DFT results

According to r2SCAN+rVV10, a 2D slab of chromium thiochloride (CrSCl) (parallel bilayer, Cl-on-Cr stacking) has a maximum atom-resolved spin moment of 2.919 μB and a binding energy per unit area between the two layers of 0.234 J/m2.